First-principles data

r²SCAN run on hafnon (HfSiO4) finished: r2SCAN-BTE κl ∥ a at 600 K = 9.06 W/m·K, r2SCAN lattice thermal conductivity κL in the b direction at 600 K from the phonon Boltzmann equation = 9.06 W/m·K, κL along c at 600 K (r2SCAN-BTE) = 10.36 W/m·K, r2SCAN BTE mean free path Λ50 at 50% thermal conductivity accumulation at 600 K = 33.9 nm, lattice contribution to the thermal conductivity at 600 K (directional average, single isotope per element, r2SCAN + BTE) = 9.53 W/m·K, r2SCAN BTE 4ph share of heat-carrying phonon scattering at T = 600 K = 7.0 %
r²SCAN run on SrAl4O7 (space group #15) finished: r2SCAN-BTE κl ∥ a at 600 K = 3.90 W/m·K, r2SCAN lattice thermal conductivity κL in the b direction at 600 K from the phonon Boltzmann equation = 3.83 W/m·K, κL along c at 600 K (r2SCAN-BTE) = 5.87 W/m·K, r2SCAN BTE mean free path Λ50 at 50% thermal conductivity accumulation at 600 K = 18.8 nm, lattice contribution to the thermal conductivity at 600 K (directional average, single isotope per element, r2SCAN + BTE) = 4.56 W/m·K, r2SCAN BTE 4ph share of heat-carrying phonon scattering at T = 600 K = 11.0 %